Computed values

| crystal | space group | functional | result |
|---|---|---|---|
| TaSiC2 | P6_3mc | MACE-MPA-0 (machine-learned potential) | elastic constant C44 38.23 GPa |
| Al7GaTe4Se4 | R3m | PET-OMat-S+D3(BJ) (machine-learned potential) | elastic constant C44 8.03 GPa; highest zone-centre vibration of the computed cell 437.7 cm⁻¹; energy of mixing from Al2TeSe and Ga2TeSe in the R3m structure 2.156 meV/atom |
| In6PSb5 | P-3m1 | PET-OMAD-S (machine-learned potential) | elastic constant C44 31.56 GPa; Poisson's ratio (Hill average) 0.360; longitudinal speed of sound in a polycrystal 3.317 km/s; transverse speed of sound in a polycrystal 1.550 km/s; elastic Debye temperature 175.0 K |
| IrPtO4 | P-42_1m | SevenNet-0 (machine-learned potential) | elastic constant C44 52.72 GPa |
| InGa3Te2Se2 | P3m1 | PET-OMat-S+D3(BJ) (machine-learned potential) | elastic constant C44 10.99 GPa; Poisson's ratio (Hill average) 0.252 |
| MgZnSnSiO6 | R3 | rigid-ion Morse (force field) | elastic constant C44 41.79 GPa; highest zone-centre vibration of the computed cell 834.2 cm⁻¹; energy of mixing from MgZnSn2O6 and MgZnSi2O6 in the R3 structure 29.97 meV/atom; Poisson's ratio (Hill average) 0.308; longitudinal speed of sound in a polycrystal 6.734 km/s; transverse speed of sound in a polycrystal 3.549 km/s |
| Mg4Ti2SiGeO12 | R3 | SevenNet-l3i5+D3(BJ) (machine-learned potential) | elastic constant C44 78.40 GPa; highest zone-centre vibration of the computed cell 772.3 cm⁻¹ |
| InAl2PAs2 | I-4m2 | PET-MAD-S 1.6 (machine-learned potential) | elastic constant C44 48.71 GPa; Poisson's ratio (Hill average) 0.265; Vickers hardness (empirical estimate) 5.619 GPa; longitudinal speed of sound in a polycrystal 5.349 km/s; transverse speed of sound in a polycrystal 3.024 km/s; elastic Debye temperature 348.2 K |